First-principles data

Calculations on MgLi₂SiS₄ [Aem2, no. 39] with B3LYP yield a calculated band gap of 1.27 eV.

Calculations on AsS [C2/c] with GW (G₀W₀@r²SCAN) yield a calculated band gap of 2.39 eV. Experiment gives AsS (realgar, P21/c) a band gap of 2.5 eV.

With HSE06 hybrid DFT, we obtain for Cd₅Hg₂Se₂Te₅ [R3m, no. 160] a calculated band gap of 0.36 eV.

Calculations on GaB2NP2 [P3m1] with HISS yield a calculated band gap of 2.38 eV.